bare bixbyite Sc2O3(111) surface, ligand transfer O* + Hacac → O-H* + acac*, which hands acac to a top Sc atom (originally bonded to 5 O), 1.67 nm² supercell by r²SCAN+rVV10 → O-Sc distance at the transition state (a bond that the reaction forms) 2.46 Å, H-O distance at the transition state (a bond that the reaction forms) 1.51 Å, H-O distance at the transition state (a bond that the reaction breaks) 1.07 Å, lower bound on the transition state's imaginary frequency 421 cm-1